Simulation summary

When Li2MnSnS4 (Pc, no. 7) is calculated with DFT (r2SCAN), the total magnetic moment per atom is 0.0 μB/atom.